When the Re_Si defect in diamond cubic elemental silicon (Fd-3m, no. 227) (charge 0, spin 1/2, about D2d symmetry, nucleus: Si with 4 Si at 2.35 to 2.36 Å, 4.52 Å from the atom with the most spin, mean of 4 alike) is calculated with r2SCAN on HSE06 geometries (remark: a mean over unlike nuclei or directions), the local spin population from Voronoi analysis is 0.001 electrons.